We ran r²SCAN+rVV10 on the reaction H(g) + H* → H2(g) (abstraction by a radical) at a surface Ge atom on H-covered Ge(001)-2×1 (2.56 nm² cell) (remark: this method missed its lab check on barriers; no saddle was found) and found that its reaction barrier referenced to the starting point of the path is 0.00 eV.